Calculated properties

With HSE06, we obtain for HfTiAsSb (space group P3m1) (P3m1 site ordering, fraction of unlike pairs = 38%) (remark: doubtful: it includes the strain energy of another functional's geometry) a formation energy from the elements of -0.84 eV per atom. With PBEsol, we obtain for NbMoS4 (space group P-3m1) (remark: doubtful: it includes the strain energy of another functional's geometry) a formation energy from the elements of -1.05 eV per atom. With PET-OMAD-S (machine-learned potential), we obtain for Mg3Pb4S3Se4 (space group R3m) a formation energy from the elements of -0.86 eV per atom. Calculations on Ag2CdGeS4 (space group I-42m) with r2SCAN yield a formation energy from the elements of -0.44 eV per atom. Calculations on VSn2Se6 (space group C2/m) with r²SCAN+D3(BJ) yield a formation energy from the elements of -0.51 eV per atom. With PBEsol, we obtain for WAg7 (space group I4/mmm) a formation energy from the elements of 0.43 eV per atom. Calculations on Li4HgP2 (space group R-3m) with r2SCAN yield a formation energy from the elements of -0.64 eV per atom. With HSE06, we obtain for SnZn3 (space group Pm-3m) a formation energy from the elements of 0.14 eV per atom. With HSE06, we obtain for Ca2CdH6 (space group I4/mmm) (remark: doubtful: it includes the strain energy of another functional's geometry) a formation energy from the elements of -0.25 eV per atom. Calculations on Y4SiGeTe2 (space group Imma) (Imma site ordering, fraction of unlike pairs = 62%) with r2SCAN yield a formation energy from the elements of -1.32 eV per atom. Calculations on BaSrCa4P2Sb2 (space group I4mm) with HSE06 yield a formation energy from the elements of -1.13 eV per atom. Calculations on WCo2Pt (space group I-4m2) (FM state) with PBEsol yield a formation energy from the elements of -0.15 eV per atom. Calculations on Ti2CrPt (space group Ama2) with r2SCAN (remark: not the ground state; doubtful) yield a formation energy from the elements of -0.55 eV per atom. With N12, we obtain for ScIn2Al2As5 (space group R3m) (remark: doubtful: it includes the strain energy of another functional's geometry) a formation energy from the elements of -0.30 eV per atom. With LDA, we obtain for Ru2VO6 (space group P-421m) (remark: doubtful: it includes the strain energy of another functional's geometry) a formation energy from the elements of -1.97 eV per atom. Calculations on WAu4 (space group I4/m) with r²SCAN+rVV10 yield a formation energy from the elements of 0.44 eV per atom. Calculations on Pd2AgCu2In (space group P3m1) with SevenNet-0 (machine-learned potential) yield a formation energy from the elements of -0.15 eV per atom. With r2SCAN, we obtain for Ba3As2Bi (space group P-62m) a formation energy from the elements of -1.20 eV per atom. With mBEEF, we obtain for Zr2FeRh (space group Fm-3m) (remark: doubtful: it includes the strain energy of another functional's geometry) a formation energy from the elements of -0.57 eV per atom. With r2SCAN, we obtain for Pt4Mg3Al (space group I4/mmm) a formation energy from the elements of -0.98 eV per atom. With optB88-vdW, we obtain for FeCo4Pt (space group P6/mmm) (remark: doubtful: it includes the strain energy of another functional's geometry) a formation energy from the elements of -0.01 eV per atom. Calculations on Ta2FeCu (space group P4/mmm) with r2SCAN yield a formation energy from the elements of 0.08 eV per atom. Calculations on LaAg3Al2 (space group P6/mmm) with PET-MAD-S 1.6 (machine-learned potential) yield a formation energy from the elements of -0.30 eV per atom. Calculations on B5AlN4As2 (space group R3) with MACE-MPA-0 (machine-learned potential) yield a formation energy from the elements of -0.38 eV per atom.